Computed values

the aqueous cleavage of the Al-O bond of Al(OH)F(H2O)-OAl(OH)2(H2O) (a cluster model of Al2O3) by HCl, 3 further explicit waters, etchant at 1 mol/L, its parts already together, a path on which the metal first binds the new group by ωB97M-V/C-PCM//B3LYP-D4 (remark: this method missed its lab check; includes the metal's uptake of water; the metal may hold too few waters; forms with a further bridge, which can be much lower, were left out) => Gibbs energy of the reactant complex relative to the separated reactants (25 °C) -87.1 kJ/mol, Gibbs energy of the first transition state relative to the separated reactants (Al-Cl forms, 25 °C) -48.4 kJ/mol, Gibbs energy of the intermediate relative to the separated reactants (with the bond whole and a new group other than water on the metal, 25 °C) -80.2 kJ/mol, Gibbs energy of the second transition state relative to the separated reactants (Al-O breaks, 25 °C) -1.0 kJ/mol, Gibbs energy of the product complex relative to the separated reactants (25 °C) -58.5 kJ/mol
freestanding GaN thin film with (10-10) orientation and 6 cation layers derived from the wurtzite structure (P63mc), 2×1 supercell, 3 HF adsorbed on each surface per 33 Å² cell by one-shot HSE06 on r2SCAN+rVV10 orbitals and geometries (remark: not checked against measurements) => surface energy (mean of both faces, relative to the crystal and free HF at 0 K) -0.94 J/m2, energy relative to the bulk wurtzite (P63mc) phase and free HF at 0 K -161.4 meV per cation, energy change from the bare film (per HF taken up, negative if favorable) -1.877 eV